[PET-OMAD-S (machine-learned potential)] Ta2NbCN2 (Amm2, orthorhombic): B0 = 287 GPa
[r2SCAN+D4] InGa3Se4 (P21/m), sheet, 1 layer: computed band gap = 2.27 eV